{"formula": "TiCu2Ga", "sg": "Fm-3m", "xc": "PBEsol", "N(E) within ~0.2 eV of E_F [states/eV per atom]": 0.406, "average Fermi velocity [10⁵ m/s]": 5.124}